Computed values

Crystal, Space group, System, Functional, Result
Cd2AgCCl, "Pm, no. 6", "Ni substituting for Ag (NiAg), on 1 of 6 sublattice sites", r2SCAN, a-axis lattice constant 4.298 Å; lattice constant b 4.617 Å; cell length c 4.610 Å; average distance from the dopant site to its 2 nearest neighbors 1.909 Å; atomic volume change ΔΩ/Ω0 -1.308 %
SnSi3, "P-3m1, no. 164", -, PBE, a-axis lattice constant 4.056 Å; cell length c 13.45 Å; D_calc 3.518 g/cm³; avg. NN distance rNN 2.435 Å; d_min (non-H atoms only) 2.372 Å
manganese thiochromite (MnCr2S4), "I4_1/amd, no. 141", "In substituting for Mn (InMn), on 1 of 4 sublattice sites", PBE, a-axis lattice constant 7.155 Å; cell length c 10.08 Å; average distance from the dopant site to its 4 nearest neighbors 2.489 Å; atomic volume change ΔΩ/Ω0 1.947 %
Al4CuPt, "I422, no. 97", -, PBE, a-axis lattice constant 6.124 Å; cell length c 5.011 Å; D_calc 6.478 g/cm³; avg. NN distance rNN 2.588 Å; average distance from Pt to its 10 nearest neighbors 2.605 Å